First-principles data

Formula & System & Functional & Remark & Electric quadrupole coupling constant C_Q of the O-17 nucleus [MHz] & Electric-field-gradient (EFG) asymmetry η \\
\hline
InGaZnO$_{4}$ in a low-density amorphous state at 5.24 g/cm³ & O atom (bonded to 1 Ga and 2 Zn; 2.76 Å from the defect) at an O vacancy (charge +2; the missing O was bonded to 1 In and 3 Zn; nearest metals In at 2.2 Å, Zn at 2.3 Å, Zn at 2.4 Å, Zn at 2.5 Å and Ga at 3.6 Å) & r²SCAN & such values missed their lab check; a learned potential made the glass; includes a lasting rearrangement of the glass & 6.04 & 0.30 \\